Task: estimate the ωB97M-V//PBE0-D3(BJ) result for the gas-phase reaction Ru(EtCp)2 + H2O → Ru(EtCp)(OH) + EtCpH (remark: not checked against measurements; the saddle lies below the separated products; the barrier from the reactants' complex may be much higher).
Answer: Δ‡H (one step, 298 K, from separated reactants) 210.7 kJ mol⁻¹, activation Gibbs energy ΔG‡ at 298 K and 1 bar for a single step, with separated reactants as the zero of energy 252 kJ mol⁻¹, activation Gibbs energy ΔG‡ at 500 K and 1 bar for a single step, with separated reactants as the zero of energy 281 kJ mol⁻¹ and activation Gibbs energy ΔG‡ at 700 K and 1 bar for a single step, with separated reactants as the zero of energy 310 kJ mol⁻¹

Task: estimate the transition-state theory on rev-vdW-DF2//r²SCAN+rVV10 result for the reaction [C6H6N]* + Hf(NMe2)4 → NMe2* + [C6H6N]Hf(NMe2)3 (Hf(NMe2)4 = tetrakis(dimethylamido)hafnium) at a full inhibitor layer of aniline (bound by aniline + OH* → C6H6N* + H2O; 2.7 per nm²) on amorphous MoO3 with 4.1 OH/nm² (model of the native oxide on Mo) (1.46 nm² surface unit cell, gas-phase pressure of 10 Pa) (remark: not checked against measurements; a structure isn't fully relaxed; an inhibitor lifts off the surface, over an unknown barrier; from a constrained structure, not a true saddle; its electronic state is in doubt; one patch of a glass that a learned potential made; with estimated vibrations).
Answer: log10[k(250 °C)/s⁻¹] for the adsorbed precursor state reacting 5.3

Task: estimate the PBE0-D3(BJ) on r²SCAN+rVV10 geometries result for the reaction B-N + NH3 → B-NH2 + H-N of one molecule with one B-N bond in amorphous SiBCN with 8% H (modelled as Si28B24N54C8H10) (at one 1.44 Å bond picked as typical, with the attacked B bonded to 2 N and 1 C, and the leaving N to 2 B and 1 Si at angles of 98° and 129° to the bond) (remark: not checked against measurements; the glass is a bond-switching model; this glass's gap and easiest reactions may be those of defects).
Answer: ΔE(free molecule + empty glass → pre-reaction complex) -0.55 eV

Task: estimate the r²SCAN+rVV10 result for a Cl atom (in Cl3Hf; bonded to Hf; one of 3 alike) of the adsorbed product of the step O-H* + HfCl4 → O-HfCl3* + HCl on dried amorphous SiO2 surface with strained, exposed Si and a free OH density of 1.4 nm⁻² (coverage 0.69 × 10¹⁴ cm⁻²) (remark: one small patch, and a learned potential made the glass; the surface is metastable, as it has a lower form; the product may have lower forms).
Answer: bonded Cl–Hf distance 2.31 Å and z − z(top heavy atom of the adsorbate-free surface) 2.7 Å